Calculated properties

crystal, symmetry, case, functional, remark, result
bilayer of H-WSTe (S-W-Te from the bottom) in AbA CaC stacking, -, "bottom-up stacking notation, uppercase anions", rev-vdW-DF2, "not checked against measurements; rough, as the gap is nearly or fully closed", calculated Eg 0.05 eV
P21/c monoclinic Hf0.5Zr0.5O2 with 6.25% La and 6.25% Y cation-site substitution and 3.12% compensating O-site vacancies, -, "fully relaxed, single Hf14Zr14La2Y2O62 SQS", HSE06, not checked against measurements, calculated Eg (counting any defect levels) 5.09 eV
SnGeSeTe monolayer of the SnS structure type whose top side carries Ge and Te and whose bottom side carries Sn and Se, -, structure relaxed starting from a polar configuration, r²SCAN, not checked against measurements, calculated Eg 1.11 eV
antipolar orthorhombic Pbca Hf0.5Zr0.5O2 with 1.56% uncompensated O vacancies on the O sites, -, "lattice-matched to the polar phase's (111) plane under -2% biaxial strain, own minimum-energy orientation, cation disorder from a single Hf16Zr16O63 SQS", r²SCAN, not checked against measurements, calculated Eg (counting any defect levels) 1.75 eV
P21/c monoclinic phase of Hf0.5Zr0.5O2 with Pr dopants at 18.8% of cation sites and charge-neutralizing O vacancies at 4.69% of sites, -, "fully relaxed, single Hf13Zr13Pr6O61 SQS", HSE06, not checked against measurements; the monoclinic phase is strongly distorted; 4f levels left out, calculated Eg (counting any defect levels) 5.25 eV
zincblende AlN with 4.17% of the cations replaced by Si and 4.17% of the anions by C, -, "fully relaxed, single Al46Si2C2N46 SQS", r²SCAN, the same calculation in HSE06 missed its lab check, calculated Eg (counting any defect levels) 3.12 eV
"AlN with 6.25% cation-site Zr doping compensated by 2.08% cation-site vacancies in the layered-hexagonal (h-BN-type) phase, layers held planar", -, "in-plane lattice fixed to that of wurtzite (0001) at 0% biaxial strain, one Al44Zr3N48 special quasirandom structure", r²SCAN+rVV10, the same calculation in HSE06 missed its lab check, calculated Eg (counting any defect levels) 2.82 eV
polar orthorhombic (Pca21) HfO2 with Ti on 6.25% of the cation sites, -, "(001) film at +2% biaxial strain, one quasi-random Hf30Ti2O64 cell, uniform polarization reversal with oxygen crossing the cation planes, through Pbcm", HSE06 on r²SCAN+rVV10 geometries, -, calculated Eg (at the transition state) 4.44 eV
layered hexagonal (held flat) AlN with Ga on 4.17% of the cation sites and Gd on 4.17% of the cation sites, -, "stress-free, one quasi-random Al44Ga2Gd2N48 cell", HSE06 on r²SCAN+rVV10 geometries, this method missed its lab check; 4f levels left out, calculated Eg (counting any defect levels) 4.19 eV
wurtzite AlN with Ca on 2.08% of the cation sites and O on 2.08% of the anion sites, -, "stress-free, one quasi-random Al47CaN47O cell", HSE06 on r²SCAN+rVV10 geometries, this method missed its lab check, calculated Eg (counting any defect levels) 5.25 eV
(001)-oriented rock-salt MgO/ZnO superlattice, -, "1 cation layers alternating with 1, no applied stress, P4/mmm space group", r²SCAN+rVV10, not checked against measurements, calculated Eg 2.34 eV
bilayer of GaSe-type GaInS2 (S-In-Ga-S from the bottom) on PtSe2 in AbC AccA stacking, -, "stacking order: bottom → top, anions: uppercase, in-plane lattices: strained to match", HSE06 on r²SCAN+rVV10 geometries, not checked against measurements, calculated Eg 1.94 eV
strontium hafnium oxide Sr5Hf4O13, Cmc21, -, HSE06 on r²SCAN+rVV10 geometries, -, calculated Eg 5.85 eV
"cubic rocksalt (B1) Al0.67Sc0.33N with zinc and silicon substituting 8.33% and 8.33% of the cations, respectively", -, "fully relaxed, single Al24Sc16Si4Zn4N48 SQS", HSE06 on r²SCAN+rVV10 geometries, this method missed its lab check, calculated Eg (counting any defect levels) 2.00 eV